DFT results

Q: What does r2SCAN give for Cr2MnCo5 (I4/mmm)?
A: The mean Cr Bader volume is 11.2 Å³, the mean Mn Bader volume is 10.7 Å³ and the mean Co Bader volume is 12.3 Å³.

Q: What does r²SCAN+rVV10 give for C2H7N4NaO2 (Pnma, No. 62)?
A: The mean Na Bader volume is 8.6 Å³, the mean C Bader volume is 8.3 Å³, the mean O Bader volume is 18.4 Å³, the mean N Bader volume is 12.8 Å³ and the mean H Bader volume is 3.6 Å³.

Q: What does r2SCAN give for InMg2La5 (I4/mmm, No. 139)?
A: The mean La Bader volume is 32.1 Å³, the mean Mg Bader volume is 29.1 Å³ and the mean In Bader volume is 41.5 Å³.

Q: What does r²SCAN+rVV10 give for Sr5Sb3 (P63/mcm, No. 193)?
A: The mean Sr Bader volume is 23.2 Å³ and the mean Sb Bader volume is 55.1 Å³.